Ga4GeSb2Te in I-42m, (100) surface, 6.0 Å film by HSE06 -> theoretical direct band gap 0.685 eV
AlSCl in P3m1, sheet, 2 layers by LDA -> theoretical band-gap energy 1.99 eV
CrFrSe₂, (112̄0) thin film, film thickness ~8 Å, plane indexed on the ordered lattice, Cs replacing the outermost Fr atoms by MGGAC -> largest on-site spin moment 3.228 μB
Ga₂Ti₅C₃ in R3̄m, Si_Ga, 1 in every 8 substituted by r2SCAN+SOC -> near-Fermi-level density of states (DOS, window half-width ≈ 0.4 eV) 0.303 states/eV per atom
CuAgBaSe₂ in Cmme by BEEF-vdW -> average volume per atom 25.6 A^3/atom
NiF3, (11-20) film, about 10 Å thick by HSE03 -> theoretical band-gap energy 1.13 eV
ordered In₀.₃₇₅Al₀.₆₂₅N in Cm, Mg_Al (site 4 of 5), 1 in every 10 substituted by HSE06 -> theoretical maximum gap around the Fermi energy 2.275 eV, theoretical E_gap (HOMO-LUMO) 0.000 eV, largest on-site spin moment 0.150 μB
Mn₂TaB₄ in Immm by PBEsol+DMFT -> theoretical band-gap energy 0.00 eV
Sc₂YLa₃O₆ in C2/m by r²SCAN -> near-Fermi-level density of states (DOS, window half-width ≈ 0.4 eV) 0.328 states/eV per atom, mixing energy relative to LaYO₂ and LaScO₂ in the R3̄m structure 4.723 meV atom⁻¹
magnesium orthosilicate (Mg₂SiO₄) in Cmc2₁, Ga_Mg (6-fold site), 1 in every 12 substituted by HSE06 -> theoretical maximum gap around the Fermi energy 4.014 eV, theoretical E_gap (HOMO-LUMO) 1.123 eV, total spin moment m_s of the cell 1 μB, largest on-site spin moment 0.241 μB; vs experimental value: undoped Mg2SiO4 (forsterite, olivine, Pnma): band gap 8.8 eV (approximate)
(001)-oriented CuPd₃Fe surface in Cmcm, 7.7 Å thick by r2SCAN+rVV10 -> magnetic moment 0.87 μ_B/atom
Zr₂S₃ in P3̄1c, Xeᵢ×, 40-atom simulation cell by optPBE-vdW -> near-Fermi-level density of states (DOS, window half-width ≈ 0.4 eV) 0.526 states/eV per atom
SnMn₄Ti in F4̄3m by v2-sregTM -> near-Fermi-level density of states (DOS, window half-width ≈ 0.4 eV) 1.075 states/eV per atom, spin polarization near the Fermi level 41.68 %, largest on-site spin moment 0.950 μB
Ni₃TiSi₈ in C2/m by r²SCAN -> near-Fermi-level density of states (DOS, window half-width ≈ 0.4 eV) 0.359 states/eV per atom
La4YSn3 in I4/mcm, (101) surface, 13.9 Å film by r2SCAN+SOC (remark: doubtful: it includes the strain energy of another functional's geometry) -> surface energy 0.89 J/m^2
W3Cr2 in P4/mmm by PET-OMat-S (machine-learned potential) (remark: without LO-TO splitting) -> maximum zone-center phonon frequency (no LO-TO splitting) 317 cm⁻¹
Ga₉Fe₂La in P6/mmm, Gaᵢ×, 24-site supercell, all Δμ = 0 relative to the elemental phases by WC (remark: doubtful: it includes the strain energy of another functional's geometry) -> ΔE_f 1.48 eV
HfCu2 in I4/mmm, Mn substituting for Hf, 1 in 9 by r²SCAN -> lattice constant a 3.248 Å, lattice parameter c 8.317 Å, average distance from the impurity site to the 10 nearest atoms 2.695 Å, relative change in volume per atom -1.091 %
NbV2W3Mo6 in Cmmm, (010) surface, 14.0 Å film by r²SCAN -> near-Fermi-level density of states (DOS, window half-width ≈ 0.2 eV) 0.769 states/eV per atom
BiAu₃Sr₂ in Fmmm, Va_Sr× (13-fold site), 36-site supercell, all Δμ = 0 relative to the elemental phases by HSE06 (remark: doubtful: it includes the strain energy of another functional's geometry) -> ΔE_f 3.43 eV
PtSn₂S₄Se₂, two-dimensional structure by SCAN+rVV10 (remark: doubtful) -> ionization potential 6.29 eV
cadmium indate (CdIn₂O₄) in I4₁/amd, Cr_Cd, 1 in every 4 substituted by BEEF-vdW (remark: doubtful: the moment doesn't fit the electron count, so bands are partly filled on this k-mesh) -> theoretical maximum gap around the Fermi energy 1.246 eV, theoretical E_gap (HOMO-LUMO) 0.000 eV
(110)-oriented Cu₄MnSc₅ surface in P4/mmm, 9.0 Å thick by HSE06 -> magnetic moment 0.25 μ_B/atom
Mo₄S₅Se₂Te in Pm, two-dimensional structure, N = 3 layers by r2SCAN+D3(BJ) -> theoretical direct band gap 0.598 eV
Sn₂Ge₂STe₃ in Pm, Ge_Sn× (2-fold site), 32-site supercell, all Δμ = 0 relative to the elemental phases by r²SCAN (remark: doubtful: it includes the strain energy of another functional's geometry) -> ΔE_f 0.61 eV
Ga₂ZnPdSr in I4̄m2 by HISS -> near-Fermi-level density of states (DOS, window half-width ≈ 0.4 eV) 0.388 states/eV per atom
Hf₃Cu₂In₂Se₈ in P1̄, As_Se (site 3 of 4), 1 in every 16 substituted by HLE16 -> theoretical maximum gap around the Fermi energy 0.368 eV, theoretical E_gap (HOMO-LUMO) 0.000 eV
rock-salt ThC in Fm-3m by optPBE-vdW -> near-Fermi-level density of states (DOS, window half-width ≈ 0.4 eV) 0.482 states/eV per atom
(110)-oriented PdRuAs surface in F4̄3m, 10.1 Å thick by HSE06 -> electron work function 4.75 eV
PtTe in R3̄m, Zn_Pt, 1 in every 14 substituted by rVV10 -> substitution energy E_sub 0.73 eV
Zn₄NiPtScLa in Amm2 by PET-OMat-S (machine-learned potential) -> transverse wave speed c_T in a polycrystalline solid 1.794 km/s, Debye temperature (elastic) 228.6 K
Ga₂In₂PSb₃ in Amm2, P_Ga× (next to 4 Sb), 32-site supercell, all Δμ = 0 relative to the elemental phases by HSE06 (remark: doubtful: it includes the strain energy of another functional's geometry) -> ΔE_f 2.09 eV